Formula & Symmetry & System & Functional & Remark & Hole mass (harmonic mean over directions) [m_e] \\
\hline
Li2LaBiSe4 & P2/m & - & GGA-PBEsol & - & 0.322 \\
Ge$_{4}$SSe$_{3}$ & Pm & - & DFT-LDA & - & 1.442 \\
MgHgCd2Se4 & I-4 & 1 + 1 superlattice & r²SCAN & - & 0.276 \\
HfO$_{6}$SnZn$_{2}$ & R3 & superlattice period 2 + 2 & r²SCAN & doubtful: two programs disagree under PBEsol & 2.632 \\